a shorted capacitor of tetragonal (P4mm) BaTiO3 (001) between O-ended RuO2(110) electrodes (11 cation planes thick, ending in TiO2, rutile RuO2 strained to fit the film, abrupt single-domain model) was studied in r²SCAN+rVV10 (remark: this method missed its lab check; sensitive to spin; includes any change in the interface's bonding), where its electron barrier change ΔΦn upon polarization switching (away from the electrode minus toward it) equals 0.00 eV, its n-type Schottky barrier shift for P away from the electrode relative to P toward it, rescaled to a thick ferroelectric layer equals 0.00 eV and its effective screening length λ equals 0.000 angstrom.
Within spin-polarized r²SCAN+rVV10 on geometries relaxed without spin, the VN/o-ZrO2/VN stack in short circuit ((001)-oriented Pca2_1 film, V-terminated (111) electrodes) (8 cation layers, rock-salt VN strained to match the film, abrupt interfaces, single domain, polarization referenced to cubic fluorite) (remark: the same calculation in r2SCAN+rVV10 missed its lab check; the electrode is strained by up to 5.0%; includes any change in the interface's bonding) is found to have an electron barrier change ΔΦn upon polarization switching (away from the electrode minus toward it) of -0.23 eV.
Within TASK on r²SCAN+rVV10 geometries, a shorted capacitor of polar (Pca21) Hf0.5Zr0.5O2 (001) between Mo(110) electrodes (8 cation planes thick, ordered alloy, bcc Mo strained to fit the film, abrupt single-domain model, polarization counted from cubic fluorite, with Al in place of all the outermost cations and 1/2 O removed for each outermost cation at its top interface, at the top electrode) (remark: the same calculation in r2SCAN+rVV10 missed its lab check; includes any change in the interface's bonding) is found to have an electron barrier change ΔΦn upon polarization switching (away from the electrode minus toward it) of 1.91 eV.
Within spin-polarized r²SCAN+rVV10 on geometries relaxed without spin, the short-circuited W(110)/Pca2_1-Hf0.5Zr0.5O2(001)/W(110) heterostructure (8 cation planes thick, ordered alloy, bcc W strained to fit the film, abrupt single-domain model, polarization counted from cubic fluorite, with Y in place of all the outermost cations and 1/2 O removed for each outermost cation at its top interface, at the bottom electrode) (remark: the same calculation in r2SCAN+rVV10 missed its lab check; includes any change in the interface's bonding) is found to have an electron barrier change ΔΦn upon polarization switching (away from the electrode minus toward it) of -0.54 eV.
Within PBEsol with a finer k-mesh on r²SCAN+rVV10 geometries, a shorted thin-film capacitor of wurtzite-structured GaN(0001) with Ta-terminated TaN(111) as top and bottom electrodes (film with 8 cation planes, rocksalt TaN coherently strained to it, no domain walls) (remark: the same calculation in r2SCAN+rVV10 missed its lab check; an interface reacted; a band edge is near the Fermi level in r2SCAN+rVV10, so carriers may spill into the film; includes any change in the interface's bonding) is found to have an electron barrier change ΔΦn upon polarization switching (away from the electrode minus toward it) of 0.45 eV.
Within RPBE on r²SCAN+rVV10 geometries, a w-Al0.67Sc0.33N(0001) capacitor (Pt(111) electrodes, shorted, V = 0) (8 cation planes thick, ordered alloy with zigzag chains of the rarer cation, fcc Pt strained to fit the film, abrupt single-domain model, with 2/3 N added for each outermost cation at its top interface, at the bottom electrode) (remark: the same calculation in r2SCAN+rVV10 missed its lab check; an electrode reconstructed; includes any change in the interface's bonding) is found to have an electron barrier change ΔΦn upon polarization switching (away from the electrode minus toward it) of -0.30 eV.
Within PBEsol with a finer k-mesh on r²SCAN+rVV10 geometries, (0001)-oriented wurtzite-type Al0.75Sc0.25N between B-terminated ZrB2(0001) electrodes at zero bias (monodomain layer 8 cation planes thick, lower-fraction cation ordered into zigzag chains, abrupt junctions, ZrB2 (AlB2 prototype) strained to be commensurate with the layer) (remark: the same calculation in r2SCAN+rVV10 missed its lab check; includes any change in the interface's bonding) is found to have an electron barrier change ΔΦn upon polarization switching (away from the electrode minus toward it) of -1.10 eV.
a w-Ga0.67Sc0.33N(0001) capacitor (Pt(111) electrodes, shorted, V = 0) (thickness 8 cation planes, cation-ordered alloy (zigzag chains of the less abundant cation), fcc-Pt strained in plane to the ferroelectric, atomically sharp interfaces, monodomain) was studied in RPBE on r²SCAN+rVV10 geometries (remark: the same calculation in r2SCAN+rVV10 missed its lab check; includes any change in the interface's bonding), where its electron barrier change ΔΦn upon polarization switching (away from the electrode minus toward it) equals -0.25 eV.
a shorted capacitor of wurtzite Al0.67Sc0.33N (0001) between W(110) electrodes (6 cation planes thick, ordered alloy with zigzag chains of the rarer cation, bcc W strained to fit the film, abrupt single-domain model) was studied in r²SCAN+rVV10 (remark: this method missed its lab check; the film is so thin that its interfaces distort its middle; includes any change in the interface's bonding), where its electron barrier change ΔΦn upon polarization switching (away from the electrode minus toward it) equals -0.62 eV, its n-type Schottky barrier shift for P away from the electrode relative to P toward it, rescaled to a thick ferroelectric layer equals -0.58 eV and its effective screening length λ equals -0.024 angstrom.
(0001)-oriented wurtzite-type AlN between B-terminated TiB2(0001) electrodes at zero bias (8 cation planes in the film, lattice mismatch taken up by straining the AlB2-type TiB2, sharp-interface monodomain model) was studied in PBEsol with a finer k-mesh on r²SCAN+rVV10 geometries (remark: the same calculation in r2SCAN+rVV10 missed its lab check; includes any change in the interface's bonding), where its electron barrier change ΔΦn upon polarization switching (away from the electrode minus toward it) equals -1.22 eV.
Within LDA on r²SCAN+rVV10 geometries, a shorted capacitor of wurtzite AlN (0001) between RuAl(110) electrodes (8 cation planes thick, CsCl-type RuAl strained to fit the film, abrupt single-domain model) (remark: the same calculation in r2SCAN+rVV10 missed its lab check; the electrode is strained by up to 6.2%; an electrode reconstructed; includes any change in the interface's bonding) is found to have an electron barrier change ΔΦn upon polarization switching (away from the electrode minus toward it) of -0.28 eV.
a shorted SrRuO3(001)/BaTiO3(001)/SrRuO3(001) MFM stack (tetragonal P4mm ferroelectric, RuO2 electrode termination) (single-domain BaO-terminated slab at -2% biaxial misfit strain, 17 cation layers thick, cubic perovskite SrRuO3 constrained to the slab's in-plane lattice, abrupt contacts) was studied in r²SCAN+rVV10 (remark: this method missed its lab check; sensitive to spin; carriers spilled into the film in r2SCAN+rVV10, so barriers and fields reflect a pinned band edge, not the interface; includes any change in the interface's bonding), where its electron barrier change ΔΦn upon polarization switching (away from the electrode minus toward it) equals 1.31 eV, its n-type Schottky barrier shift for P away from the electrode relative to P toward it, rescaled to a thick ferroelectric layer equals 1.78 eV and its effective screening length λ equals 0.175 angstrom.